Calculated properties

## MgCd₂Se₂S (Cmc2₁), chromium atom occupying a magnesium lattice site (Cr_Mg), growth conditions giving the lowest defect formation energy
r2SCAN+rVV10 with HSE06 band edges results
formation energy with Fermi level at valence band top (charge +2): -0.74 eV
formation energy with Fermi level at valence band top (charge +1): -0.45 eV
formation energy with Fermi level at valence band top (charge 0): 0.75 eV
formation energy with Fermi level at valence band top (charge -1): 3.16 eV